Calculated properties

With PBEsol, we obtain for a single Co adatom on two layers of pseudomorphic Ni on Cu(100) (remark: the added element's arrangement is assumed) a distance to the nearest Ni atom (at its lowest site) of 2.26 Å, a height above the clean surface's outermost atom (at its lowest site) of 1.36 Å, a Bader charge (at its lowest site) of 0.14 e and a magnitude of its Hirshfeld spin moment (at its lowest site) of 2.13 μB.
With r2SCAN+rVV10//rev-vdW-DF2, we obtain for SiBr3I* → SiBr2I* + Br* on the Si-terminated Mo5Si3(110) surface (remark: the same calculation in rev-vdW-DF2 missed its lab check; DFT didn't follow the whole path) an activation barrier from the adsorbed reactant of 0.18 eV and an energy of the transition state relative to the gas-phase reactant of -0.59 eV.
With r²SCAN, we obtain for an O atom (bonded to 3 In and 1 Ga; 2.51 Å from the defect) at interstitial H (charge -1; as a hydroxyl; nearest metals In at 2.4 Å, In at 2.5 Å, In at 2.5 Å, In at 2.6 Å and Ga at 3.0 Å) in amorphous indium gallium oxide with an atomic In:Ga ratio of 2:1 (remark: not checked against measurements; a learned potential made the glass; metals trap two of the electrons, and in HSE06 such forms are almost never as stable as charge +1; includes a lasting rearrangement of the glass; without the cell's charged background, about 0.2 eV higher per unit of positive charge; with the core hole its sign may differ) an initial-state O 1s binding-energy shift (relative to its element's mean in the defect-free film) of -0.43 eV and an initial-state O 1s binding-energy shift (relative to the same atom without the defect) of -0.04 eV.
With r²SCAN, we obtain for a B-for-Ge substitution adjacent to a P-for-Ge substitution in zinc-blende SiGe (an ordered alloy, charge 0, Cs symmetry, local vibrational mode: the 9th highest of 10, in a phonon gap) a share of the mode's kinetic energy (on a Si 2.10 Å from the defect's B, the highest in share of 3 such) of 0.18, a share of the mode's kinetic energy (on a Si 2.12 Å from the defect's B) of 0.15, a share of the mode's kinetic energy (on the defect's B) of 0.13, a share of the mode's kinetic energy (on a Si 2.10 Å from the defect's B, the 2nd highest in share of 3 such) of 0.13 and a share of the mode's kinetic energy (on a Si 2.10 Å from the defect's B, the 3rd highest in share of 3 such) of 0.06.
Calculations on P21/c monoclinic Hf0.5Zr0.5O2 with cation-site La (12.5%) and anion-site F (6.25%) (stress-free, one quasi-random Hf14Zr14La4O60F4 cell) with PBEsol yield a mean static permittivity (at fixed strain) of 20.5, a lowest principal static permittivity (at fixed strain) of 18.3, a middle principal static permittivity (at fixed strain) of 20.2 and a highest principal static permittivity (at fixed strain) of 23.0.
Calculations on the band of the antisymmetric C-H stretch of CH3 bonded to three Mo (one mode per cell) at the reacting site before the step Me* → CH2* + H* (earlier: Me is adsorbed alone) on pristine Mo(110) (1.1 nm² cell) with PBEsol (remark: such values missed their lab check in r2SCAN+rVV10) yield a harmonic wavenumber of 2653 cm-1.
Calculations on B on Al's site next to Ca on Al's site in wurtzite AlN in P63mc (charge -1, Cs symmetry, local vibrational mode: the highest of 3, mainly a stretch of N-B) with RPBE at r2SCAN's lattice yield a harmonic wavenumber of 1093 cm-1.
Calculations on the etch step (*Ge)2(*GeCl)GeCl + H2O(g) → (*Ge)2GeCl(OH) + *GeHCl (H2O breaking the Ge-Ge dimer bond) on Cl-terminated Ge(100)-(2×1) (one Cl per dimer atom) (1.28 nm² cell) with HSE06-D3(BJ)//r2SCAN+rVV10 (remark: not checked against measurements) yield an adsorption energy before reaction (negative if bound) of -0.51 eV.
With harmonic transition-state theory on r2SCAN+rVV10//rev-vdW-DF2, we obtain for the reaction Ru(CH2CHCHCH2)(PhEt)* → Ru(cyclo[C(CH2CH2)CHCHCHCHCH])(CH2CHCHCH2)* + H* on Ru(10-15) precovered with 5.9 CO per nm² (1.69 nm² cell, PhEt: ethylbenzene) (remark: the same calculation in rev-vdW-DF2 missed its lab check on clean surfaces' barriers; an adsorbed state may be short-lived; may be too fast, as any rise to the separated fragments isn't counted) a log10 of the forward rate constant in s⁻¹ (200 °C) of 1.8, a log10 of the forward rate constant in s⁻¹ (300 °C) of 3.5 and a log10 of the forward rate constant in s⁻¹ (400 °C) of 4.7.
Calculations on one impact of a neutral 25 eV Cl atom on Br-terminated Si(100)-(2×1) (one Br per dimer atom) (incident along the normal, aimed at a point 0.1 Å from the highest Si atom, on a line that passes 0.77 Å from Br 2.1 Å above the top and 0.10 Å from Si at the top, slab at 0 K, at the moment of the greatest force on the projectile) with RPBE on r2SCAN geometries (remark: not checked against measurements; one trajectory, not a mean) yield a potential energy (relative to the slab at rest and the projectile far away) of 13.03 eV.
Calculations on Cu on Ga's site at the threading mixed (a+c) dislocation in gallium nitride GaN in No. 186 (Burgers vector 1/3⟨11-23⟩, line along [0001], glide plane (1-100), lowest core structure found, one defect per 10.4 Å of line) with r²SCAN (remark: not checked against measurements) yield a transition level above the bulk valence band (0/-1, at the core) of 1.11 eV, a transition level above the bulk valence band (+1/0, in the bulk) of 0.19 eV, a transition level above the bulk valence band (0/-1, in the bulk) of 0.92 eV and a transition level above the bulk valence band (-1/-2, in the bulk) of 2.29 eV.
With PBEsol, we obtain for the band of the O-H stretch of hydrogen-bonded OH bonded to Si (one mode per cell) at the reacting site before the step O-MoOCl3* + H2O → O-MoOCl2(OH)* + HCl (earlier: MoOCl4 binds at O-H and loses Cl as HCl) on α-cristobalite SiO2(101) with 4.9 single silanols per nm² (1.6 nm² cell) (remark: not checked against measurements) an infrared intensity (per cell, field normal to the surface) of 190 km/mol.
With RPBE//r2SCAN+rVV10, we obtain for the etch step (*N)Si(OH)3 + H2O(g) → *NH + Si(OH)4(g) (H2O breaking the last Si-N back bond; once the site has reacted with 2 H2O) on a-Si3N4 surface model with 4.3 NH2 sites and 4.3 NH sites per nm² (at the Si that starts bonded to O at 1.63, O at 1.64, O at 1.64 and N at 1.71 Å, whose 1.71 Å bond breaks, 1.16 nm² cell) (remark: r2SCAN+rVV10 missed its lab check on barriers; its edge-sharing tetrahedra may be unusually reactive; one patch of a glass that a learned potential made; one site of one small amorphous model; the surface is metastable, as it has a lower form) an activation barrier (from the adsorbed state) of 1.56 eV, a transition-state energy (relative to the separated reactants) of 1.43 eV and a reverse barrier (from the adsorbed products) of 1.42 eV.
With HISS, we obtain for N substituting for O, with H added, near the a-Al2O3/a-InGaZnO4 interface (6.5 Å into the amorphous InGaZnO4 from interface 1) (remark: one site in one model; a metastable level in HSE06; the glass itself may hold the carrier; the passivant doesn't stay bonded at the defect; includes a wider rearrangement of the stack; an unsure charge correction; its depth differs with its charge; the same calculation in HSE06 missed its lab check) a transition level above valence band of amorphous InGaZnO4 (+6/+5) of 2.59 eV and a transition level above valence band of amorphous InGaZnO4 (+5/+4) of 2.74 eV.
Calculations on a Gd-for-Ti substitution in anatase (TiO2) with DD-RSH-CAM yield a distance from the Gd atom to its nearest neighbour, O (charge +2) of 2.12 Å, a displacement of the Gd atom from the lattice site (charge +2) of 0.13 Å, a distance from the Gd atom to its nearest neighbour, O (charge +1) of 2.16 Å and a displacement of the Gd atom from the lattice site (charge +1) of 0.16 Å.
Calculations on an O atom (bonded to 3 In and 1 Ga; 3.58 Å from the defect) at an O vacancy (charge +2; the missing O was bonded to 4 In; nearest metals In at 2.1 Å, In at 2.2 Å, In at 2.4 Å, In at 2.6 Å and In at 3.5 Å) in amorphous indium gallium oxide with an atomic In:Ga ratio of 3:1 with r²SCAN (remark: such values missed their lab check; a learned potential made the glass; the structure isn't a minimum in HSE06) yield a quadrupole coupling C_Q of ¹⁷O of -2.24 MHz and a field-gradient asymmetry η of 0.67.
Calculations on Ga diffusion by exchange with a vacancy in Ru2Al3 intermetallic in No. 139 (on Ru's site, paired with a vacancy of Ru) with r²SCAN (remark: this method missed its lab check; an upper bound) yield an activation energy of diffusion at a fixed vacancy concentration of 2.95 eV.
Calculations on the gas-phase ligand exchange W((CH3)3CN)2(N(CH3)2)2 + BH3 → WH((CH3)3CN)2(N(CH3)2) + BH2N(CH3)2 with PW6B95-D3(BJ)//ωB97X-D3(BJ) (remark: not checked against measurements) yield a transition-state enthalpy at 298 K (relative to the separated reactants, singlet path, step 2 of 2) of -101.3 kJ/mol.
Calculations on the gas-phase ligand exchange via proton transfer HfF4 + (CH3)2NNH2 → Hf(CH3N(CH3)NH)F3 + HF with ωB97X-D3(BJ) yield a Hf-F distance (reacting bond in the first reactant) of 1.90 Å, a Hf-F Mayer bond order (reacting bond in the first reactant) of 0.98, a Hirshfeld charge on the Hf in the first reactant of 1.07 e, a H-N distance (reacting bond in the second reactant) of 1.01 Å and a H-N Mayer bond order (reacting bond in the second reactant) of 0.99.
With r2SCAN+rVV10, we obtain for a regular Hf-O bond near the interface of amorphous-Al2O3-supported orthorhombic Hf0.5Zr0.5O2(100) (0.0 Å into the amorphous Al2O3 from interface 1, total charge 0, reaction: among the atoms of Hf-O + H2, a step that breaks Hf-O and H-H and forms Zr-H, Al-H and O-H) (remark: one path at one site in one model; a more direct path may be much lower; more than one step, with one saddle converged; not checked against measurements) an energy of the transition state relative to the neutral site alone and H2 in the gas of 2.16 eV.
With LAK on r2SCAN geometries, we obtain for the O atom (of those within 4 Å) whose 1s level changes most at interstitial H (charge -1) in amorphous In-Ga-Zn-O (In:Ga:Zn = 1:1:2) (remark: such values missed their lab check; a learned potential made the glass; some sites include a lasting rearrangement of the glass; most sites probably have a lower form) a size of the quadrupole coupling C_Q of ¹⁷O (mean over 33 sites) of 3.28 MHz, a size of the quadrupole coupling C_Q of ¹⁷O (lowest of 33 sites) of 1.09 MHz, a size of the quadrupole coupling C_Q of ¹⁷O (highest of 33 sites) of 5.21 MHz, a scatter (1σ) of the size of the quadrupole coupling C_Q of ¹⁷O (over 33 sites) of 1.19 MHz, a size of the quadrupole coupling C_Q of ¹⁷O (mean over the 4 sites where it's bonded to 2 In and 1 Ga) of 3.99 MHz and a size of the quadrupole coupling C_Q of ¹⁷O (mean over the 3 sites where it's bonded to 2 In, 1 Ga and 1 Zn) of 2.16 MHz.
Calculations on an individual Fe adatom at the Hf(0001) B-step with triangular microfacets with transition-state theory on RPBE with PBEsol's prefactor (remark: the same calculation in r2SCAN+rVV10 missed its lab check on barriers; the adatom is metastable, as it's lower once it enters or rearranges the surface; functionals disagree on its spin) yield a rate per path of hopping on the terrace (25 °C) of 1.3e+11 s⁻¹ and a rate per path of hopping on the terrace (100 °C) of 2.8e+11 s⁻¹.
Calculations on an ordered monolayer of the phosphonic acid C6H7O3P (R-PO(OH)2 → RPO3H* + H*, R = phenyl, H* on a surface anion) on clean rutile SnO2 (110) surface (3.11 molecules per nm², 2 per cell) with rev-vdW-DF2 (remark: this kind of calculation missed its lab check; sensitive to the slab's thickness; such changes were mostly too negative; a proton has passed between the heads, so the equation gives their average form) yield a change in work function on coating (the step in the vacuum level, with no band bending) of -1.78 eV.
With PBEsol ΔSCF on r2SCAN+rVV10 geometries, we obtain for an N atom (bonded to 3 H, and to Hf of the surface; donating an H bond to O) of intact adsorbed NH3 on bare m-HfO2(001) surface (coverage 0.95 per nm²) (remark: its lab check passed, but had no case like this; the surface is metastable, as it has a lower form) a core-level N 1s binding energy (from the vacuum level of the adsorbate-free surface, calibrated to one measured line) of 405.93 eV.
Calculations on a F-for-O substitution adjacent to H at an interstitial site in theta-Al2O3 in No. 12 (charge -1, spin 1/2, on the O site with 3 Al at a mean 1.83 Å, about C1 symmetry, nucleus: Al with 6 O at 1.79 to 2.03 Å, 3.24 Å from the atom with the most spin) with r2SCAN on HSE06 geometries (remark: this charge is never the stable one) yield a quadrupole coupling eQVzz/h of ²⁷Al of -7.50 MHz and a net spin on the atom (in its Voronoi cell) of 0.013 electrons.
With DD-r2SCAN, we obtain for a Ba-for-Zr substitution in monoclinic ZrO2 in No. 14 (net spin 1 μB at charge -1 and 0 μB at charge -2) (remark: one charge is never the lowest (negative U)) a mass-weighted displacement ΔQ between the charge states (-1/-2) of 4.03 amu^½ Å and a largest displacement of an atom between the charge states (-1/-2) of 0.32 Å.
With HSE06, we obtain for V_O near the a-Y2O3/a-SiO2 interface (5.3 Å into the amorphous Y2O3 from interface 1, at a site bonded to 3 Y) (remark: one site in one model; a lower structure may be missing; this method missed its lab check) a transition level above valence band of amorphous Y2O3 (+2/+1) of 3.53 eV, a transition level below conduction band of amorphous Y2O3 (+2/+1) of 1.62 eV, a transition level above valence band of amorphous SiO2 (+2/+1) of 5.15 eV and a transition level below conduction band of amorphous SiO2 (+2/+1) of 2.32 eV.
Calculations on an O atom (neighbours Zn at 1.95 Å (which has 4 O), Ga at 1.95 Å (4 O), Zn at 1.97 Å (4 O), Ga at 2.03 Å (4 O); 2.38 Å from the defect) at an O vacancy holding one H (charge -1; as H on metal; the missing O was bonded to 2 Ga and 1 Zn; nearest metals Ga at 1.4 Å, Zn at 1.9 Å, Ga at 2.3 Å, Ga at 3.0 Å and Zn at 3.4 Å) in non-crystalline InGaZnO4 with HSE06 ΔSCF on r2SCAN geometries (remark: not checked against measurements; a learned potential made the glass; it may ionize in a larger cell; metals trap two of the electrons, and in HSE06 such forms are almost never as stable as charge +1; without the cell's charged background, about 0.2 eV higher per unit of positive charge) yield a core-level O 1s binding-energy shift (relative to its element's mean in the defect-free film) of 0.10 eV.
With ωB97M-V//ωB97X-D3(BJ), we obtain for the Rh(Me-amd)(CO)2 + N2H4 → Rh(Me-amd)(NH2)2(CO)2 oxidative addition in the gas phase (Me-amd: N,N'-dimethylacetamidinate) (remark: this method missed its lab check on activation energies; spin-contaminated) an activation enthalpy at 298 K (from separated reactants, singlet path) of 209.5 kJ/mol.
With TASK on r2SCAN geometries, we obtain for cubic ZnS (F-43m) containing 1.6×10²¹ cm⁻³ substitutional Ga on Zn sites (6.25% site fraction) (periodic array of neutral dopants, at the undoped r2SCAN lattice, no spin-orbit coupling) (remark: not checked against measurements) a magnetic moment per dopant of 1 μB, a magnetic moment on Ga of 0.41 μB and a magnetic moment on Ga's neighbors of 0.33 μB.
Calculations on a Ga atom (bonded to 6 O at 1.92 to 2.01 Å) in amorphous Ga-Zn oxide (Ga:Zn = 5:1) (defect-free, quenched sample 4) with r²SCAN (remark: such values missed their lab check; a learned potential made the glass) yield a quadrupole coupling C_Q of ⁷¹Ga of 2.6 MHz and a field-gradient asymmetry η of 0.86.
With PBEsol, we obtain for the step along [1-10] on the (110) surface of Ta in No. 229 (unreconstructed, one layer high) (remark: not checked against measurements; not resolved from the numerical error) a step-step repulsion coefficient A (in an energy per length of A/w² for terraces of width w) of 25 meV Å.